Computed values

[PW91] molybdenum disulfide, atomically thin sheet, +3% uniaxial strain along a shortest lattice vector: lowest optical phonon at the zone centre (negative if imaginary) = 268.2 cm⁻¹